Simulation summary

We ran DFT-r2SCAN on TaNbMo$_{8}$ (P4/n) (2/2 superlattice) and found that its computed E$_{g}$ is 0.00 eV.